{"formula": "β-Si3N4(0001) with surface densities of 6.0 nm⁻² for NH2 and 6.0 nm⁻² for NH", "case": "band of the N-H stretch of hydrogen-bonded NH2 bonded to Hf and Si (the higher in wavenumber of 2 such; one mode per cell) at the reacting site before the step N-HfCl2(NH2)* + NH3 → N-HfCl(NH2)2* + HCl (earlier: HfCl4 binds at N-H and loses Cl as HCl, then NH3 replaces the grafted group's Cl with NH2, releasing HCl), cell area 1.5 nm²", "xc": "rev-vdW-DF2", "remark": "such values missed their lab check in r2SCAN+rVV10", "ν̃_harm [1/cm]": 3247}
{"formula": "α-cristobalite SiO2(101) surface with 4.9 single silanol groups per nm²", "case": "band of the O-H stretch of OH bonded to Si (one mode per cell) at the reacting site after the step Ge-O-H* + HfCl4 → Ge-O-HfCl3* + HCl (earlier: GeCl4 binds at O-H and loses Cl as HCl, then H2O replaces the grafted group's Cl with OH, releasing HCl (three times)), cell area 1.6 nm²", "xc": "r²SCAN+rVV10", "remark": "such values missed their lab check in r2SCAN+rVV10; the product may have lower forms", "ν̃_harm [1/cm]": 3823, "Morse-corrected vibrational frequency [1/cm]": 3636, "harmonic band position after H → D exchange [1/cm]": 2784}
{"formula": "a-InGaZnO4 surface at a coverage of 6.9 OH/nm²", "case": "gain peak (mostly the umbrella of CH3 bonded to Si) in the infrared difference spectrum (after less before, reacting groups only, field normal to the surface, 20 cm-1 line width) of the step O-H* + SiMe3(NMe2) → O-SiMe3* + HNMe2, cell area 1.2 nm²", "xc": "r²SCAN+rVV10", "remark": "such values missed their lab check in r2SCAN+rVV10; one small patch, and a learned potential made the glass; the product may have lower forms", "ν̃_harm [1/cm]": 1257}
{"formula": "wurtzite GaN", "sg": "P63mc", "case": "sodium dopant on a gallium site, charge 0, Cs but nearly C3v symmetry, local vibrational mode: the highest of 4, mainly a stretch of N-Na, in a phonon gap", "xc": "PBEsol at r²SCAN's lattice", "remark": "its lab check passed, but had no case like this", "ν_harm [1/cm]": 474}
{"formula": "clean (2 × 1) Si(001) surface", "case": "band of the antisymmetric stretch of H bonded to Ge and Si (one mode per cell) at the reacting site after the step Ge2H6(g) → Ge2H5* + H* (at the two atoms of one dimer (bare Ge and bare Ge)), cell area 2.4 nm²", "xc": "rev-vdW-DF2", "remark": "the product may have lower forms", "ν̃_harm [1/cm]": 1598}
{"formula": "clean Ru(0001)", "case": "band of the wag of CH2 bonded to three Ru (one mode per cell) at the reacting site after the step Me* → CH2* + H* (earlier: Me is adsorbed alone), cell area 1.0 nm²", "xc": "r²SCAN+rVV10", "remark": "such values missed their lab check in r2SCAN+rVV10; the product may have lower forms", "ν̃_harm [1/cm]": 677}
{"formula": "cubic GaP", "case": "magnesium dopant on a gallium site adjacent to a silicon dopant on a gallium site, charge 0, Cs symmetry, local vibrational mode: the 2nd highest of 4 found about its light atoms", "xc": "HSE06 at r²SCAN's lattice", "harmonic vibrational frequency (64-site supercell, single k-point) [1/cm]": 464}
{"formula": "zinc-blende InP", "sg": "F-43m", "case": "O on P's site next to Si on In's site, charge 0, Cs symmetry, local vibrational mode: the highest of 8, mainly a stretch of Si-O", "xc": "HSE06 at r²SCAN's lattice", "harmonic vibrational frequency (64-site supercell, single k-point) [1/cm]": 898}
{"formula": "baddeleyite-type HfO2", "case": "carbon dopant on an oxygen site adjacent to a lanthanum dopant on a hafnium site, charge 0, at a 4-fold site of O, C1 symmetry, local vibrational mode: the highest of 2, mainly a stretch of O-C", "xc": "RPBE at r²SCAN's lattice", "remark": "its lab check passed, but had no case like this", "ν_harm [1/cm]": 1005}
{"formula": "bare Mo(110)", "case": "band of the Al-C stretch of CH3 bonded to Al (mixed with the rock of CH3 bonded to Al; one mode per cell) at the reacting site after the step AlMe2(OiPr) → AlMe(OiPr)* + Me*, 1.1 nm² cell", "xc": "rev-vdW-DF2", "remark": "such values missed their lab check in r2SCAN+rVV10; the product may have lower forms", "ν̃_harm [1/cm]": 622}